Relaxed structures from a DFT study of the aqueous equilibrium [Ce(SO4)(H2O)7]²⁺ + H2O ⇌ [Ce(SO4)(OH)(H2O)7]⁺ + H⁺; ligand, in any protonation state: sulfate

They can include metastable forms and fragments. Learned potentials proposed many of the starting structures.

A dissolved species (1 Ce, 14 H, 11 O and 1 S atoms, charge +2, singlet), relaxed in B3LYP-D4 in a continuum of water:
27
pbc="F F F"
Ce -0.038 0.027 0.009
O 1.347 -0.452 1.849
S 2.711 -0.471 1.165
O 2.273 0.011 -0.223
O 3.631 0.457 1.777
O 3.189 -1.843 1.071
O -1.331 -0.283 2.082
O -2.129 -1.291 -0.36
O 0.509 -2.399 0.065
O 0.39 2.111 1.276
O 0.656 1.889 -1.503
O 0.04 -0.722 -2.335
O -1.997 1.469 -0.379
H -1.865 2.387 -0.668
H 0.151 2.08 2.218
H 0.263 -2.941 -0.702
H 0.058 2.118 -2.234
H -0.284 -1.605 -2.577
H -2.201 -1.743 -1.216
H -0.876 -0.035 2.904
H -2.298 -1.97 0.315
H 1.428 -2.643 0.297
H 1.541 1.799 -1.895
H -2.709 1.101 -0.928
H -2.201 0.149 2.11
H -0.252 -0.118 -3.038
H -0.008 2.922 0.919

A dissolved species (1 Ce, 14 H, 11 O and 1 S atoms, charge +2, singlet), relaxed in B3LYP-D4 in a continuum of water:
27
pbc="F F F"
Ce 0.017 0.034 0.028
O 1.213 -0.668 1.916
S 2.637 -0.659 1.359
O 2.336 -0.041 -0.011
O 3.511 0.184 2.136
O 3.095 -2.029 1.184
O -1.427 0.197 2.035
O -2.063 -1.38 -0.106
O 0.558 -2.404 -0.183
O 0.526 2.121 1.259
O 0.959 1.816 -1.434
O -0.284 -0.59 -2.353
O -1.819 1.556 -0.656
H -2.395 1.229 -1.368
H -0.043 2.394 1.997
H 0.526 -2.761 -1.086
H 1.786 1.595 -1.895
H -0.989 -1.232 -2.546
H -2.779 -1.033 -0.665
H -0.969 0.156 2.891
H -1.933 -2.304 -0.376
H 1.421 -2.682 0.186
H 0.366 2.198 -2.103
H -2.411 1.808 0.073
H -2.08 -0.525 2.039
H -0.383 0.125 -3.003
H 0.624 2.897 0.682

A dissolved species (1 Ce, 14 H, 11 O and 1 S atoms, charge +2, singlet), relaxed in B3LYP-D4 in a continuum of water:
27
pbc="F F F"
Ce 0.035 0.011 0.025
O 1.071 -0.714 1.976
S 2.549 -0.584 1.59
O 2.364 0.106 0.239
O 3.268 0.251 2.521
O 3.11 -1.912 1.391
O -1.467 0.301 1.999
O -1.826 -1.628 -0.009
O 0.859 -2.317 -0.375
O 0.366 2.149 1.201
O 1.011 1.768 -1.451
O -0.27 -0.639 -2.364
O -1.863 1.38 -0.765
H -2.533 0.917 -1.295
H -0.356 2.409 1.797
H 1.03 -2.51 -1.312
H 0.429 2.129 -2.141
H -0.33 0.078 -3.017
H -2.719 -1.265 -0.136
H -2.42 0.247 1.818
H -1.749 -2.379 -0.621
H 1.676 -2.568 0.104
H 1.845 1.537 -1.892
H -2.349 1.88 -0.088
H -1.296 -0.323 2.723
H -1.006 -1.242 -2.562
H 0.57 2.917 0.644

A dissolved species (1 Ce, 14 H, 11 O and 1 S atoms, charge +2, singlet), relaxed in B3LYP-D4 in a continuum of water:
27
pbc="F F F"
Ce -0.04 0.022 0.005
O -1.418 1.918 -0.066
S -1.278 2.412 1.373
O -0.461 1.239 1.931
O -2.559 2.519 2.027
O -0.466 3.618 1.403
O 2.261 -0.564 0.734
O 0.051 -2.282 -0.856
O 1.494 2.017 -0.01
O -2.26 -0.875 0.563
O -1.535 0.009 -1.984
O 1.391 0.069 -2.045
O -0.049 -1.501 2.013
H 2.992 -0.112 0.281
H 2.485 -1.509 0.741
H 0.931 -2.606 -1.114
H -0.342 -2.976 -0.298
H 1.145 2.831 0.404
H 1.765 2.266 -0.91
H -2.834 -1.102 -0.187
H -2.252 -1.639 1.163
H -1.702 0.867 -2.408
H -1.328 -0.616 -2.698
H 2.268 -0.344 -1.964
H 0.996 -0.298 -2.853
H 0.502 -2.297 1.926
H 0.243 -1.066 2.831

A dissolved species (1 Ce, 16 H, 12 O and 1 S atoms, charge +2, singlet), relaxed in B3LYP-D4 in a continuum of water:
30
pbc="F F F"
Ce -0.056 -0.655 0.212
O 0.506 1.644 -0.685
S 1.594 2.329 -1.413
O 1.161 3.857 -1.509
O 2.817 2.373 -0.64
O 1.718 1.815 -2.767
O 0.495 -0.897 2.684
O -0.808 1.31 1.662
O -1.914 0.428 -1.11
O -2.177 -1.285 1.396
O 2.323 -0.065 0.709
O 0.766 -2.523 0.466
O -1.362 -2.293 -1.227
O 0.99 -0.824 -2.042
H 1.593 -2.726 0.937
H -2.79 0.379 -0.692
H 2.683 0.81 0.454
H 1.175 -0.022 -2.574
H -1.413 -3.202 -0.888
H -2.596 -2.099 1.069
H -0.713 2.124 1.138
H 0.062 -0.244 3.258
H -2.258 -2.062 -1.519
H -1.728 1.375 -1.23
H -2.081 -1.403 2.355
H 0.539 -1.455 -2.625
H 2.514 -0.182 1.654
H -1.738 1.28 1.94
H 0.386 3.978 -2.094
H 0.314 -1.766 3.077

A dissolved species (1 Ce, 16 H, 12 O and 1 S atoms, charge +2, singlet), relaxed in B3LYP-D4 in a continuum of water:
30
pbc="F F F"
Ce -0.011 -0.638 0.192
O 0.482 1.632 -0.79
S 1.559 2.305 -1.546
O 1.03 3.776 -1.844
O 2.765 2.419 -0.743
O 1.732 1.734 -2.865
O 0.594 -0.865 2.644
O -0.696 1.334 1.668
O -2.019 0.484 -0.922
O -2.042 -1.381 1.434
O 2.375 -0.034 0.579
O 0.716 -2.537 0.438
O -1.385 -2.148 -1.349
O 1.024 -0.899 -2.071
H 0.355 -3.304 0.915
H -2.814 0.502 -0.364
H 2.708 0.855 0.334
H 0.451 -1.467 -2.613
H -1.509 -3.066 -1.06
H -2.584 -2.054 0.991
H -0.669 2.146 1.135
H 0.172 -0.24 3.256
H -2.263 -1.818 -1.596
H -1.794 1.414 -1.091
H -1.896 -1.705 2.338
H 1.233 -0.109 -2.612
H 2.613 -0.176 1.51
H -1.604 1.271 2.007
H 0.965 4.31 -1.027
H 0.511 -1.743 3.049

A dissolved species (1 Ce, 12 H, 10 O and 1 S atoms, charge +2, singlet), relaxed in B3LYP-D4 in a continuum of water:
24
pbc="F F F"
Ce 0.052 -0.105 -0.038
O 1.272 1.78 -0.461
S 0.275 2.632 -1.274
O -0.895 1.644 -1.258
O 0.764 2.828 -2.62
O -0.058 3.841 -0.557
O 2.206 -1.161 -0.559
O -1.247 1.166 1.581
O 0.161 -0.747 -2.389
O -0.118 -2.26 1.084
O -2.225 -0.882 -0.496
O 1.45 0.185 1.959
H -0.933 -2.459 1.579
H 2.214 -2.004 -1.044
H -1.22 0.883 2.511
H 1.204 -0.324 2.75
H 0.407 -1.665 -2.599
H -2.748 -1.169 0.272
H 0.623 -2.545 1.645
H 2.796 -1.28 0.205
H 1.61 1.096 2.258
H -0.622 -0.542 -2.929
H -2.79 -0.263 -0.99
H -2.178 1.351 1.37

A dissolved species (1 Ce, 12 H, 10 O and 1 S atoms, charge +2, singlet), relaxed in B3LYP-D4 in a continuum of water:
24
pbc="F F F"
Ce 0.16 0.016 -0.043
O 0.23 -0.699 2.151
S 0.634 0.599 2.868
O 0.767 1.485 1.616
O -0.435 1.071 3.717
O 1.915 0.444 3.518
O -2.082 0.626 0.706
O -0.271 2.255 -0.936
O 1.594 -1.917 -0.38
O 2.347 0.709 -0.887
O -1.134 -2.091 0.118
O -0.526 -0.385 -2.341
H -0.708 2.324 -1.801
H -1.438 -0.166 -2.598
H 1.157 -2.784 -0.429
H -2.525 1.367 0.262
H -1.603 -2.254 0.953
H 2.479 1.671 -0.941
H -0.337 -1.265 -2.713
H -1.784 -2.234 -0.591
H 2.651 0.344 -1.736
H -0.704 2.903 -0.354
H -2.746 -0.075 0.818
H 2.361 -1.946 -0.976

A dissolved species (1 Ce, 12 H, 10 O and 1 S atoms, charge +2, singlet), relaxed in B3LYP-D4 in a continuum of water:
24
pbc="F F F"
Ce 0.031 -0.057 -0.155
O 1.233 1.925 -0.207
S 0.443 2.708 -1.264
O -0.586 1.608 -1.596
O 1.267 2.993 -2.416
O -0.211 3.853 -0.674
O 2.214 -0.943 -0.778
O -1.271 1.231 1.451
O -0.212 -1.463 -2.133
O -0.351 -2.119 1.1
O -2.338 -0.566 -0.556
O 1.448 0.129 1.867
H 0.407 -2.725 1.164
H 2.319 -1.883 -1.001
H -0.87 1.427 2.315
H 1.193 -0.43 2.619
H -1.082 -1.854 -2.318
H -2.774 -1.193 0.046
H -0.708 -2.033 2.001
H 2.942 -0.719 -0.174
H 1.593 1.021 2.224
H 0.458 -2.08 -2.472
H -2.946 0.186 -0.66
H -2.196 0.983 1.618

A dissolved species (1 Ce, 14 H, 11 O and 1 S atoms, charge +2, singlet), relaxed in B3LYP-D4 in a continuum of water:
27
pbc="F F F"
Ce -0.22 0.166 -0.172
O 1.13 -1.503 -0.375
S 2.082 -2.49 0.396
O 1.203 -3.189 1.345
O 2.678 -3.363 -0.596
O 3.054 -1.622 1.076
O -2.67 -0.064 -0.381
O -1.143 1.534 1.656
O -0.751 -0.616 -2.429
O 1.623 1.138 -1.459
O -0.89 -1.494 1.458
O 1.525 0.575 1.491
O -0.906 2.299 -1.199
H -3.143 -0.322 0.428
H -3.153 0.696 -0.747
H -0.608 2.295 1.94
H -2.039 1.879 1.501
H -1.47 -0.156 -2.895
H -0.003 -0.649 -3.049
H 1.804 2.086 -1.34
H 2.478 0.684 -1.367
H -1.174 -1.177 2.332
H -0.22 -2.211 1.6
H 1.241 0.633 2.419
H 2.231 -0.122 1.461
H -1.769 2.652 -0.924
H -0.891 2.34 -2.17

A dissolved species (1 Ce, 12 H, 10 O and 1 S atoms, charge +2, singlet), relaxed in B3LYP-D4 in a continuum of water:
24
pbc="F F F"
Ce 0.041 -0.033 -0.086
O -1.674 -1.397 -0.717
S -2.403 -1.648 0.621
O -1.49 -0.801 1.509
O -2.324 -3.045 0.981
O -3.739 -1.098 0.575
O 1.407 1.959 -0.437
O 1 -2.076 0.835
O 1.842 -0.806 -1.555
O -1.603 1.75 0.133
O -0.594 0.678 -2.355
O 0.647 0.782 2.135
H 2.369 1.831 -0.501
H 1.268 2.721 0.151
H 1.888 -2.379 0.582
H 0.911 -2.239 1.789
H 1.963 -0.314 -2.385
H 2.73 -0.921 -1.174
H -1.764 2.087 1.031
H -1.514 2.526 -0.446
H -1.05 0.032 -2.92
H 0.078 1.109 -2.909
H 1.566 1.079 2.252
H 0.445 0.205 2.891

A dissolved species (1 Ce, 14 H, 11 O and 1 S atoms, charge +2, singlet), relaxed in B3LYP-D4 in a continuum of water:
27
pbc="F F F"
Ce 0.377 -0.105 0.522
O -0.732 1.981 0.279
S -1.844 2.639 -0.473
O -3.058 1.842 -0.347
O -1.389 2.591 -1.989
O -1.973 4.036 -0.164
O 0.295 -2.357 -0.548
O 2.672 -1.077 0.582
O -0.523 0.06 -1.955
O -2.042 -0.464 0.721
O 0.08 -1.94 2.212
O 1.95 1.312 -0.758
O 0.993 0.721 2.287
H 3.311 -0.583 1.122
H 0.198 -0.115 -2.585
H 1.545 1.998 -1.315
H 1.566 0.338 2.974
H 0.801 -3.079 -0.141
H -2.386 -1.324 0.43
H -0.58 -2.62 1.996
H -1.207 -0.604 -2.147
H -0.16 -1.615 3.095
H 0.503 -2.385 -1.497
H -1.089 1.66 -2.2
H 2.714 -1.995 0.896
H 2.598 0.855 -1.32
H -2.619 0.231 0.324

A dissolved species (1 Ce, 14 H, 11 O and 1 S atoms, charge +2, singlet), relaxed in B3LYP-D4 in a continuum of water:
27
pbc="F F F"
Ce -0.18 -0.041 0.301
O -0.719 0.255 -1.759
S -0.286 0.903 -3.129
O -0.255 2.347 -2.861
O 1.053 0.359 -3.395
O -1.279 0.512 -4.11
O 1.949 -0.053 -0.882
O -0.014 -2.321 -0.633
O -2.467 -0.893 0.409
O -1.412 1.232 2.006
O 0.06 2.343 -0.171
O 1.604 0.722 1.826
O -0.113 -1.601 2.212
H 2.513 -0.827 -0.715
H 1.827 0.01 -1.865
H 0.54 -2.95 -0.14
H 0.282 -2.367 -1.557
H -2.613 -1.762 -0.002
H -2.898 -0.925 1.28
H -1.516 0.8 2.871
H -1.108 2.137 2.186
H 0.854 2.776 0.183
H 0.003 2.567 -1.135
H 1.472 0.583 2.779
H 2.519 0.46 1.633
H 0.768 -1.82 2.559
H -0.585 -2.446 2.109

A dissolved species with 12 outer waters (1 Ce, 38 H, 23 O and 1 S atoms, charge +2, singlet), relaxed in B3LYP-D4 in a continuum of water:
63
pbc="F F F"
Ce 1.644 -0.916 0.79
O 3.018 -2.094 2.333
S 4.387 -1.802 1.731
O 3.939 -0.945 0.534
O 5.198 -1.009 2.635
O 5.025 -3.019 1.269
O -0.365 0.228 1.493
O 0.022 -1.123 -1.132
O 0.174 -2.483 1.92
O 2.253 0.771 2.35
O 2.005 1.031 -0.581
O 2.126 -3.056 -0.34
O -0.107 2.489 0.093
H -0.142 3.202 0.773
H 1.586 1.325 2.856
H -0.801 -2.357 1.771
H 1.253 1.666 -0.411
H 1.334 -3.495 -0.741
H 0.412 -0.775 -1.951
H -1.198 -0.258 1.341
H -0.888 -0.719 -1.075
H 0.367 -3.428 1.81
H 2.033 0.883 -1.575
H -0.925 2.589 -0.448
H -0.407 1.097 0.997
H 2.807 -3.024 -1.031
H 2.934 1.4 1.987
O -1.702 -1.423 -3.997
H -2.643 -1.488 -4.222
H -1.607 -1.947 -3.186
O -0.616 4.167 2.178
H -1.585 4.106 1.967
H -0.411 5.11 2.265
O -2.396 -1.828 1.325
H -3.019 -1.809 2.068
H -2.615 -2.653 0.803
O -2.584 2.463 -1.032
H -2.955 2.793 -1.865
H -2.686 1.48 -1.048
O -0.708 1.13 -3.633
H -1.124 0.239 -3.726
H -1.087 1.503 -2.822
O 1.951 0.762 -3.202
H 0.993 0.892 -3.43
H 2.194 -0.101 -3.571
O 3.982 2.299 0.97
H 3.441 2.007 0.206
H 3.854 3.259 1.021
O -0.279 -3.825 -1.374
H -0.306 -2.842 -1.447
H -0.249 -4.157 -2.285
O -2.74 -4.046 -0.123
H -3.439 -3.992 -0.793
H -1.893 -4.057 -0.631
O -2.52 -0.263 -0.984
H -2.745 -0.744 -0.158
H -3.01 -0.71 -1.693
O 0.646 2.32 3.782
H -0.033 1.82 4.259
H 0.15 2.985 3.246
O -3.172 3.814 1.334
H -3.046 3.301 0.502
H -3.728 3.255 1.897
